Formula  Space group  Theory  Calculated least direct gap [eV]
YMnInS3  Cmcm  HSE  2.52